DFT results

Calculations on tetragonal vanadium palladium silicide V4PdSi5 (No. 123) with MS-B86bl yield a density of states within about 0.2 eV of the Fermi energy of 0.879 states/eV per atom. With r2SCAN+rVV10+SOC, we obtain for hexagonal titanium telluride TiTe2 (No. 194) a density of states within about 0.2 eV of the Fermi energy of 0.576 states/eV per atom. With BEEF-vdW, we obtain for tetragonal MoIr5Al4 intermetallic (No. 123) a density of states within about 0.2 eV of the Fermi energy of 0.354 states/eV per atom. With HSE, we obtain for orthorhombic niobium boride Nb3B4 (No. 71) a density of states within about 0.2 eV of the Fermi energy of 0.249 states/eV per atom. With LDA, we obtain for orthorhombic ordered TlOCl0.5I0.5 (No. 25) a density of states within about 0.2 eV of the Fermi energy of 0.129 states/eV per atom. With r²SCAN, we obtain for Ta2SiP3 (P-4m2) a density of states within about 0.2 eV of the Fermi energy of 0.211 states/eV per atom, a ħω_p (directional average) of 3.588 eV, an intraband plasma frequency ω_p (E ∥ ab) of 4.140 eV, a c-axis Drude plasma frequency of 2.085 eV, a bulk resistivity × MFP, directional mean of 24.42 10⁻¹⁶ Ω m² and an in-plane ρ_0 × λ (⊥ c) of 18.68 10⁻¹⁶ Ω m². With r2SCAN+rVV10, we obtain for tetragonal MoNi2Al intermetallic (No. 123) (cell parameters taken from MoRu2Al) a density of states within about 0.2 eV of the Fermi energy of 1.054 states/eV per atom and a mean Fermi speed of 3.186 10⁵ m/s. Calculations on orthorhombic Ti4PdAg intermetallic (No. 65) with WC yield a density of states within about 0.2 eV of the Fermi energy of 0.595 states/eV per atom. Calculations on TiIr6Rh (Fm-3m) with LDA (remark: doubtful) yield a density of states within about 0.2 eV of the Fermi energy of 0.732 states/eV per atom. With r²SCAN, we obtain for CSi3 (P2/m) a density of states within about 0.2 eV of the Fermi energy of 0.171 states/eV per atom. With SG4, we obtain for monoclinic CdCu2GeSeTe3 (No. 8) (under biaxial strain of +1.5% in the (001) plane, other dimensions fixed) a density of states within about 0.2 eV of the Fermi energy of 0.056 states/eV per atom, an energy difference ΔE with respect to the unstrained lattice of 4.174 meV atom⁻¹ and an average in-plane stress (σ_xx + σ_yy)/2 (tensile > 0) of 1.714 GPa. With GGA-PBEsol, we obtain for tetragonal VMo intermetallic (No. 129) a density of states within about 0.2 eV of the Fermi energy of 0.707 states/eV per atom, a mean Fermi speed of 5.810 10⁵ m/s, a G_Hill of 89.98 GPa, a Young's modulus E in the Hill approximation of 239.9 GPa, a C11 of 425.1 GPa and a C12 of 143.5 GPa.